{"compound": "H-passivated Si(100)-2×1 with each dimer atom bonded to one H", "system": "reaction HfCpCl3 → Hf(C5H5)Cl2* + Cl* (opening one of the surface's Si-Si bonds; HfCpCl3 = trichloro(cyclopentadienyl)hafnium), 1.18 nm² of surface per supercell", "method": "r2SCAN+rVV10", "Hf-Si distance at the transition state (a bond that the reaction forms) [Å]": 2.99, "Cl-Si distance at the transition state (a bond that the reaction forms) [Å]": 2.25, "Hf-Cl distance at the transition state (a bond that the reaction breaks) [Å]": 2.73, "Si-Si distance at the transition state (a bond that the reaction breaks) [Å]": 2.87, "lower bound on the transition state's imaginary frequency [cm-1]": 140}